Simulation summary

With harmonic transition-state theory on r2SCAN+rVV10//rev-vdW-DF2, we obtain for the reaction Co(Me-amd)2* → Co(Me-amd)* + Me-amd* on Si-terminated CoSi2(111) precovered with 6.1 Co per nm² (1.49 nm² cell, Me-amd: N,N'-dimethylacetamidinate) (remark: the same calculation in rev-vdW-DF2 missed its lab check on clean surfaces' barriers; may include the slab's own magnetism; the barrier may be too high, as the path starts above the reactants' lowest state; DFT didn't follow the whole path; may be too fast, as any rise to the separated fragments isn't counted; may be bound too weakly, as this method favours another spin) a log₁₀ of the forward rate constant k_f (s⁻¹) at 200 °C of 10.4, a log₁₀ of the forward rate constant k_f (s⁻¹) at 300 °C of 11.0 and a log₁₀ of the forward rate constant k_f (s⁻¹) at 400 °C of 11.4. With DFT (r2SCAN), we obtain for a regular Si-Si bond with added N near the interface of SiO2 on Si(001) (model 2) (1.9 Å into the Si from interface 1) (remark: one site in one model; the defect moves or rebonds away from this site; not checked against measurements) an energy gain on capture of a free N atom (positive if bound) without change of the charge state +1 of 7.90 eV, a binding energy relative to an isolated N atom with the Fermi level at the Si valence band maximum (positive = bound) of 6.34 eV and a BE relative to gas-phase atomic N (E_F = (E_C + E_V)/2 of Si, positive = favorable binding) of 5.96 eV.